Computed values

- diamond cubic Si, In-vacancy pair (In$_{\mathrm{Si}}$–Va$_{\mathrm{Si}}$), charge 0, spin 1/2, about C2h symmetry, nucleus: Si with 4 Si at 2.35 to 2.36 Å, 3.91 Å from the atom with the most spin, mean of 4 alike: r2SCAN on HSE06 geometries (remark: sensitive to the k-mesh) net spin on the atom (in its Voronoi cell) 0.020 electrons
- beta-Si$_{3}$N$_{4}$ (P6$_{3}$/m, No. 176), Y at the Si position (Y$_{\mathrm{Si}}$), charge -2, spin 1/2, about Cs symmetry, nucleus: Si with 4 N at 1.70 to 1.74 Å, 5.29 Å from the atom with the most spin, mean of 2 alike: PBEsol on HSE06 geometries (remark: this charge is never the stable one) net spin on the atom (in its Voronoi cell) 0.007 electrons
- monoclinic HfO$_{2}$, interstitial N (N$_{\mathrm{i}}$), charge +2, spin 1/2, about C1 symmetry, nucleus: Hf with 7 O at 2.06 to 2.27 Å and 1 N at 2.40 Å, 2.4 Å from the atom with the most spin: PBEsol on HSE06 geometries net spin on the atom (in its Voronoi cell) -0.006 electrons
- zinc-blende SiGe, P-vacancy pair (P$_{\mathrm{Ge}}$–Va$_{\mathrm{Si}}$), an ordered alloy, charge 0, spin 1/2, about Cs symmetry, nucleus: Si with 4 Ge at 2.40 to 2.41 Å, 6.1 Å from the atom with the most spin, mean of 2 alike: r2SCAN on HSE06 geometries net spin on the atom (in its Voronoi cell) 0.019 electrons